First-principles data

| compound | symmetry | case | functional | remark | result | lab value |
|---|---|---|---|---|---|---|
| Pt9NiSi5 | I-4m2 | neutral Si vacancy (site 1 of 3), 30-atom cell, from the pure elements | PET-OMat-S (machine-learned potential) | - | formation enthalpy 1.93 eV | - |
| La2RhPt3Si4 | P-4m2 | Ni substituting for Si (site 3 of 3), 25% Ni | DFT (PBEsol) | doubtful: the average over energy may be far from the value at the Fermi level itself, and can even change the other way | density of states within about 0.4 eV of the Fermi energy 0.575 states/eV per atom | - |
| monoclinic AlNbO4 | C2/m | Ta substituting for Al, 1 in 6 | r2SCAN+rVV10 | - | computed largest spacing between adjacent energy levels near the Fermi level 3.429 eV; computed E<sub>gap</sub> (HOMO-LUMO) 0.518 eV | - |
| BaZrO3 | I4/mcm | - | DFT (LDA) | - | computed band gap 3.12 eV | BaZrO3 (cubic perovskite, Pm-3m): band gap 5.3 eV |
| MgRh<sub>2</sub>In | No. 225 | Ag at the Mg position, 12.5% Ag substitution | OFR2 | - | density of states within about 0.4 eV of the Fermi energy 0.410 states/eV per atom | - |
| ZrW2MoN2 | P4mm | (110) surface, 4.3 Å film | PET-MAD-S 1.6 (machine-learned potential) | - | surface formation energy 1.90 J/m2 | - |
| V<sub>6</sub>RhGa | No. 200 | - | HISS | - | density of states within about 0.4 eV of the Fermi energy 0.659 states/eV per atom | - |
| AuCu I | - | - | vdW-DF3-opt1 | - | density of states within about 0.4 eV of the Fermi energy 0.295 states/eV per atom | - |
| Mo2ReS4Se2 | Cm, #8 | ultrathin sheet, 1L | MS0 | - | density of states within about 0.2 eV of the Fermi energy 0.477 states/eV per atom | - |
| TiRh<sub>2</sub>Sn | No. 139 | (100) face, film thickness 4.1 Å | DFT (PBEsol) | - | workfunction 4.46 eV | - |
| WTiO4 | P21 | neutral Ti-on-W antisite, 24-atom cell, from the pure elements | hybrid DFT (HSE06) | doubtful: it includes the strain energy of another functional's geometry | formation enthalpy -4.20 eV | - |
| InGa<sub>3</sub>As<sub>2</sub>Sb<sub>2</sub> | No. 25 | neutral In self-interstitial, 32-atom supercell, referenced to the pure elements | DFT (r2SCAN) | - | formation enthalpy 2.74 eV | - |
| KBiSe<sub>2</sub> | No. 160 | (11-20) face, film thickness 6.3 Å | HLE16 | - | E<sub>vac</sub> − E<sub>CBM</sub> 3.81 eV | - |
| HfP<sub>2</sub>O<sub>6</sub>ClF | No. 156 | - | HSE06+D3 | doubtful: two programs disagree under rev-vdW-DF2 | c-axis length 7.157 Å | - |
| Y<sub>6</sub>Zn<sub>3</sub>SiGe<sub>2</sub> | No. 12 | - | DFT (r2SCAN) | - | bulk modulus B 72 GPa | - |
| AgIn<sub>2</sub> | No. 225 | neutral Ag vacancy, supercell size: 24 atoms | DFT (r2SCAN) | doubtful | density of states within about 0.4 eV of the Fermi energy 0.353 states/eV per atom | - |
| SrLa<sub>4</sub>Te<sub>5</sub> | No. 139 | - | DFT (PBEsol) | - | density of states within about 0.4 eV of the Fermi energy 0.617 states/eV per atom | - |
| Ag8In | I4/mmm | (001) surface, 4.1 Å film | DFT (r2SCAN) | doubtful: the k-mesh, or the interpolation on it, may be too coarse | workfunction 4.30 eV | - |
| Ag<sub>2</sub>Zn<sub>8</sub>Ga | No. 12 | (001) face, film thickness 19.0 Å | DFT (r2SCAN) | - | surface formation energy 0.95 J/m2 | - |
| Sr<sub>2</sub>TiO<sub>3</sub>F<sub>2</sub> | No. 129 | - | DFT (r2SCAN) | - | formation energy per atom -3.68 eV per atom | - |
| Zr2MoAu | P4/mmm | neutral Mo vacancy, 32-atom cell | DFT (r2SCAN) | - | mean outward NN displacement Δr around the defect -0.036 Å; maximum atomic displacement in the host lattice 0.037 Å | - |
| Mg<sub>2</sub>CdZnO<sub>4</sub> | No. 156 | - | hybrid DFT (HSE06) | - | computed largest spacing between adjacent energy levels near the Fermi level 2.259 eV; computed E<sub>gap</sub> (HOMO-LUMO) 2.259 eV | - |
| LaIr<sub>2</sub>Ge<sub>2</sub> | No. 129 | (100) face, film thickness 6.4 Å | DFT (r2SCAN) | - | mean NN distance 2.577 Å; z<sub>max</sub> − z<sub>min</sub> of the slab's atomic positions 4.572 Å; shortest interatomic contact 2.393 Å | - |
| Ti<sub>5</sub>MoMn<sub>6</sub> | No. 71 | (001) face, film thickness 12.5 Å | DFT (PBEsol) | - | surface formation energy 2.87 J/m2 | - |